DFT results

PBE0-D3(BJ)//ωB97X-D3(BJ) predicts that the gas-phase dissociation Ni(OH)(dmamp) → Ni(OH) + dmamp (dmamp: 1-dimethylamino-2-methyl-2-propoxo) (remark: not checked against measurements; the double hybrid and the other functionals disagree) has a BDE at 0 K of 4.32 eV.
B2GP-PLYP-D3(BJ)//ωB97X-D3(BJ) gives gaseous MoO3 (name: molybdenum trioxide) (remark: this method's mean absolute error is over its lab check's limit) an electron affinity (adiabatic) of 2.91 eV.
LAK on r2SCAN geometries gives an In atom (bonded to 6 O; 3.21 Å from the defect) at an O vacancy holding one H (charge -1; as H on metal; the missing O was bonded to 3 In and 1 Zn; nearest metals In at 1.6 Å, In at 2.0 Å, Zn at 2.1 Å, In at 2.7 Å and In at 3.4 Å) in amorphous oxide with a metal composition of In:Ga:Zn = 5:1:3 (remark: such values missed their lab check, which had only other elements; a learned potential made the glass; it may ionize in a larger cell; metals trap two of the electrons, and in HSE06 such forms are almost never as stable as charge +1) a quadrupole coupling constant C_Q of ¹¹⁵In of -181 MHz.
HISS gives an O dangling bond (backed by three Hf) near the interface of amorphous HfO2 on monolayer MoS2 (1.4 Å into the amorphous HfO2 from interface 2, total charge 0, reaction: O-H + H′2 → O-H′ + HH′) (remark: one path at one site in one model; more than one step, with one saddle converged; not checked against measurements) an E_a,fwd of 1.11 eV and a backward barrier of 1.11 eV.
HSE06 on r2SCAN+rVV10 geometries gives ZrO2 in the antipolar orthorhombic phase, space group Pbca (No. 61) (clamped to the polar phase's (101) plane at +2% biaxial strain, in its own lowest orientation) (remark: not checked against measurements) a highest occupied state relative to that of the polar Pca2_1 film (anion alignment) of -0.12 eV and a conduction band minimum relative to that of the polar Pca21 film (aligned at the anions) of -0.26 eV.
ωB97M-V//r2SCAN+rVV10 predicts that the reaction Zr* + 4 F* + 3 Hacnac(g) → Zr vacancy + ZrF(acnac)3(g) + 3 HF(g) (acnac = 4-iminopent-2-en-2-olate) at a top Zr atom (originally bonded to 6 F; already out on the surface, 6.4 Å from its lattice site) on fluorinated monoclinic ZrO2(-111) surface at a F coverage of 18.0 nm⁻² (in a rebuilt form of the surface, 1.33 nm² cell) (remark: r2SCAN+rVV10 missed its lab check on which materials etch; the last uptake includes an O atom's return to its site; the surface has many rebuilt forms, and lower ones may exist; the surface is metastable, as it has a lower form) has a net reaction energy per atom removed of 2.78 eV.
rev-vdW-DF2 on r2SCAN+rVV10 geometries predicts that lone calcium atom on a free-standing one-layer 1H-WSe2 membrane with a top-side Se vacancy dimer (remark: not checked against measurements; assumes that the spin changes freely) has an E_a for penetration of the sheet from above, from the landing site of 4.99 eV and a penetration barrier from below, relative to the landing site of 3.79 eV.
r2SCAN+rVV10 predicts that a Si dangling bond (backed by two O and one Si) near the interface of SiO2 on Si(110) (1.4 Å into the amorphous SiO2 from interface 1, total charge 0, reaction: Si• + NH3 → Si-NH2 + H) (remark: one path at one site in one model; the bonds that change differ from those named; the released atom ends up bonded, not free; only one step of a longer route, starting from an intermediate; not checked against measurements) has a backward barrier of 0.56 eV.
PBEsol ΔSCF on r2SCAN+rVV10 geometries predicts that a C atom (bonded to 2 H, O and C; one of 4 alike) of intact adsorbed Si(OEt)4 on pristine NiSi(010) in the Pnma setting with b as the smallest lattice parameter (coverage 0.44 per nm²) (remark: its lab check passed, but had no case like this; the thin slab distorts; the surface is metastable, as it has a lower form) has a C 1s binding energy (referenced to the Fermi level, calibrated to one measured line) of 287.22 eV.
DD-PBE0 on HSE06 geometries gives Co on Ti's site in rutile TiO2 in P42/mnm (charge +2, spin 3/2, about Cs symmetry, nucleus: Ti with 6 O at 1.82 to 2.17 Å, 2.17 Å from the atom with the most spin) (remark: a lower, rearranged state exists) a N↑ − N↓ in the atom's Voronoi cell of -0.028 electrons.
ωB97X-D3(BJ) gives gaseous Ti(N(CH3)2)3(OOH) an electric dipole moment of 2.09 D.
HSE06 predicts that a nearest-neighbor Ag_Zn–S_O pair in wurtzite zinc oxide (charge 0, spin 1/2, about C3v symmetry, nucleus: Zn with 4 O at 1.95 to 2.01 Å, 2.95 Å from the atom with the most spin, mean of 3 alike) (remark: the isotropic part lacks core polarization) has an a_iso(⁶⁷Zn) of -3.38 MHz and a ⁶⁷Zn anisotropic hyperfine constant b (A∥ = a + 2b) of 0.24 MHz.
PBEsol predicts that interstitial O at the Σ5 (310)[001] symmetric tilt grain boundary in bcc Mo (one O atom per 0.31 nm² of boundary, pulled along its normal at 0 K with the lateral lattice held, 52-site bicrystal 5.2 Å across at its narrowest with boundaries 13 Å apart) (remark: not checked against measurements) has a last normal stress before it first gives way of 16.5 GPa.
a collision-limit estimate on ωB97M(2)//PBE0-D3(BJ) gives the gas-phase reaction [CaMe2]2 → 2 CaMe2 (remark: not checked against measurements) a log10 of an upper bound on the high-pressure rate constant in s⁻¹ at 200 °C of -3.8, a log10 of an upper bound on the high-pressure rate constant in s⁻¹ at 300 °C of 0.3 and a log10 of an upper bound on the high-pressure rate constant in s⁻¹ at 400 °C of 3.1.
TASK predicts that Mg on Ga's site near the interface of amorphous Al2O3 on β-Ga2O3(-201) (2.2 Å into the β-Ga2O3 from interface 1) (remark: one site in one model; the same calculation in HSE06 missed its lab check) has a (0/-1) charge transition level above the VBM of β-Ga2O3 of 0.07 eV.
RPBE gives diffusion of the pair of substitutional Mn and a vacancy on Si sites along the Σ11 (113)[1-10] symmetric tilt grain boundary in fluorite NiSi2 (remark: not checked against measurements) an E_seg relative to the same defect in bulk NiSi2 (negative = bound) of -0.86 eV.
ωB97X-D3(BJ) predicts that the reactant adduct in the vapor-phase protolysis step HfCl2F2 + HF → HfClF3 + HCl (singlet) has a scissile Hf–Cl bond distance of 2.39 Å, a MBO of the Hf–Cl bond that breaks in the reaction of 0.93, a scissile H–F bond distance of 0.95 Å, a MBO of the H–F bond that breaks in the reaction of 0.89, a d(Hf–F) for the bond formed by the reaction of 2.44 Å and a MBO(Hf–F) for the bond formed during the reaction of 0.21.
ωB97M-V//ωB97X-D3(BJ) gives the gas-phase ligand exchange TiBr4 + GeH4 → TiHBr3 + GeH3Br an Eckart transmission coefficient for the highest-energy transition state at 100 °C of 1, an Eckart transmission coefficient for the highest-energy transition state at 200 °C of 1, an Eckart transmission coefficient for the highest-energy transition state at 300 °C of 1 and an Eckart transmission coefficient for the highest-energy transition state at 400 °C of 1.
HSE06 on r2SCAN geometries gives a Zn atom (bonded to 4 O; 3.85 Å from the defect) at an O vacancy (charge +2; the missing O was bonded to 3 In and 1 Zn; nearest metals In at 2.0 Å, Zn at 2.3 Å, In at 2.4 Å, In at 2.7 Å and In at 3.5 Å) in amorphous In-Zn oxide (In:Zn = 1:3) (remark: such values missed their lab check; a learned potential made the glass; includes a lasting rearrangement of the glass) a C_Q(⁶⁷Zn) of 26.0 MHz.
RPBE-D3//r2SCAN+rVV10 gives GaMe3 adsorbed on bare Ge(111), with adatoms and rest atoms (2×2) (coverage 0.60 per nm², reacted: split into GaC2H6 (on Ge) and CH3 (on Ge), 1 Ga-C bond opened) (remark: the same calculation in r2SCAN+rVV10 missed its lab check; other products may be lower) a reactive adsorption energy from the gas (negative if exothermic) of -1.38 eV.
r2SCAN-D4/SMD//B3LYP-D4 gives the aqueous cleavage of the Si-O bond of Si(OH)3-OB(OH)3⁻ (a cluster model of borosilicate glass) by HF with H3PO4 (3 further explicit waters, etchant at 1 mol/L, its parts already together, an alternative to the lowest path found, associative path) (remark: this method missed its lab check) a Δ‡G at 25 °C (greatest increase from the reactants or any preceding local minimum) of 58.3 kJ mol⁻¹.
rev-vdW-DF2 predicts that an ordered monolayer of the amine C10H6F17N (R-NH2 → RNH2*, R = 1H,1H,2H,2H-perfluorodecyl) on clean rhenium (0001) surface (2.54 molecules per nm², 1 per cell) has a total number of gauche linkages in the tails of 0 per cell, a number of adsorbate–surface bonds averaged over the molecules of 1 per molecule and an adsorbate–surface N–Re bond length of 2.30 Å.
r2SCAN gives Al_Ga with added F near the a-HfO2/a-InGaZnO4 interface (1.0 Å into the amorphous InGaZnO4 from interface 1) (remark: one site in one model; a metastable level in HSE06; the glass itself may hold the carrier; the passivant doesn't stay bonded at the defect; includes a wider rearrangement of the stack; involves a charge at which the stack's own anions bond to each other; the same calculation in HSE06 missed its lab check) a defect level (+1/0) above E_V of a-InGaZnO4 of 1.31 eV.
B3LYP-D4/C-PCM predicts that the intermediate in the aqueous cleavage of the Ti-N bond of TiF3-NH2 (a cluster model of the oxidised surface of a nitride of Ti) by HO2⁻ (keeping its O-O bond) (3 further explicit waters, etchant at 1 mol/L, a path on which the metal first binds the new group; at this point: with the bond whole and a new group other than water on the metal) has a Ti-N bond distance (bond to the leaving group) of 2.230 Å.
r2SCAN predicts that a free-standing 1.16 nm thick (101) film of Al3Hf in I4/mmm (D022 structure, 13 atomic layers, both faces Al-terminated and cut 0.90 Å above the next Al layer, 300 K, current along [1-1-1]) (remark: not checked against measurements; partly reconstructed from the ideal cut) has a width-normalized ballistic conductance of 5.18 G₀/nm, a G_ballistic/A of 0.345 ×10¹⁵ S/m², a per-area ballistic conductance ratio (G/A)/(G/A)_bulk of 0.711 and a conductivity ratio σ/σ_bulk assuming equal, constant relaxation times of 0.564.
r2SCAN predicts that the Mn-Ti pair (Mn on Al's site and Ti on Al's site) in Al in Fm-3m (108-site supercell, 3.92 Å apart, on lattice sites 3.99 Å apart, sharing 4 host neighbours) has an atomic magnetic moment of manganese of 3.31 Bohr magnetons and an atomic magnetic moment of titanium of 0.06 Bohr magnetons.
DD-PBE0 on HSE06 geometries predicts that a nearest-neighbor O_N–O_N pair in h-boron nitride (at the measured lattice, charge -1, spin 1/2, about C1 symmetry, nucleus: B with 3 N at 1.44 to 1.48 Å, 3.47 Å from the atom with the most spin) has an isotropic component of the boron-11 hyperfine interaction of 3.64 MHz, a b(¹¹B) (A∥ = a + 2b) of 2.17 MHz, a ¹¹B nuclear quadrupole coupling eQV_zz/h of 3.45 MHz and a N↑ − N↓ in the atom's Voronoi cell of 0.032 electrons.
DD-r2SCAN + one-dimensional multiphonon theory with HSE06 coupling predicts that Co_Al in alpha-alumina in R-3c (net spin 3 μB at charge -1 and 2 μB at charge -2) (remark: such values missed their lab check badly, and real capture can be far faster) has a direct MPE electron capture cross section at 300 K (initial charge -1) of 6.4e-19 cm².
harmonic transition-state theory on optB88-vdW//rev-vdW-DF2 predicts that the reaction Zr(cyclo[C(CH2)CHCHCHCH])(CH3O)(MeCp)(CH3)* → Zr(CH3O)(MeCp)(CH3)* + cyclo[C(CH2)CHCHCHCH]* on Al-terminated D023-ZrAl3(110) (remark: the same calculation in rev-vdW-DF2 missed its lab check on barriers; the saddle is mainly another motion than the bond's breaking) has a log10 of the rate constant of the forward reaction in s⁻¹ at 200 °C of -0.6, a log10 of the rate constant of the forward reaction in s⁻¹ at 300 °C of 1.7, a log10 of the rate constant of the forward reaction in s⁻¹ at 400 °C of 3.3 and a log10 of the reverse rate coefficient in s⁻¹ per surface site at 300 °C, for unit coverages of the reacting species of -2.0.
LAK on r2SCAN geometries predicts that an O atom (bonded to 3 Ga; 3.79 Å from the defect) at an O vacancy holding one H (charge +1; as H on metal; the missing O was bonded to 3 Ga; nearest metals Ga at 1.8 Å, Ga at 1.8 Å, Ga at 2.0 Å, Zn at 2.9 Å and Ga at 3.0 Å) in amorphous Ga-Zn mixed oxide with a molar Ga-to-Zn ratio of 5:1 (remark: such values missed their lab check; a learned potential made the glass) has a ¹⁷O C_Q of 5.22 MHz.
RPBE on rescaled r2SCAN geometries predicts that a self-supporting film (orientation (100), thickness 3.15 nm) of platinum dialuminide (PtAl2) in Fm-3m (21 atomic layers, both faces Al-terminated, 300 K, current along [001]) (remark: not checked against measurements) has a width-normalized ballistic conductance of 31.3 G₀/nm, a G_ballistic/A of 0.762 ×10¹⁵ S/m², a per-area ballistic conductance ratio (G/A)/(G/A)_bulk of 0.848 and a conductivity ratio σ/σ_bulk assuming equal, constant relaxation times of 0.756.
r2SCAN + transition-state theory with a kT/h prefactor gives the AsGaIn≡As• defect near the interface of Al2O3 on As-ended In0.5Ga0.5As(001) (1.3 Å into the In0.5Ga0.5As from interface 1, the upper As-terminated (001) face of In0.5Ga0.5As against Al2O3, total charge 0, reaction: among the atoms of As-H + HCl, a step that breaks As-H and As-H and forms H-H) (remark: one path at one site in one model; a more direct path may be much lower; not checked against measurements) a log10 of the ZPE-corrected forward rate constant in s⁻¹ at 125 °C of -9.8, a log10 of the ZPE-corrected forward rate constant in s⁻¹ at 400 °C of -0.3, a log10 of the ZPE-corrected reverse rate constant in s⁻¹ at 125 °C of -0.5 and a log10 of the ZPE-corrected reverse rate constant in s⁻¹ at 400 °C of 5.2.